Calculated properties

Nb2BiNaS4 in R-3m, No. 166 was studied in LDA, where its density equals 6.01 g/cm³ and its states at Fermi level equals 0.10 per eV per atom.

Within r2SCAN+rVV10, AuYO2 in R-3m, No. 166 is found to have a formation energy of -2.5 eV per atom.

MgAs in F-43m, No. 216 was studied in r2SCAN+rVV10, where its width of the clear window above the lowest plasmon equals 1.31 eV, its width of the hyperbolic range of photon energy equals 0.00 eV, its chroma C* equals 35, its lightness L* equals 75, its redness a* equals 3 and its yellowness b* equals 35.

Within r²SCAN, Ru2LaSi2 in I4/mmm, No. 139 (wavelength: 633, thickness: 10) is found to have a least plasma energy over polarisations of 3.40 eV, a reflectance at 633 nm of 47 %, a plasmonic quality −ε1/ε2 at 633 nm of 0.00, a lightness L* of 74, a redness a* of -2 and a yellowness b* of 10.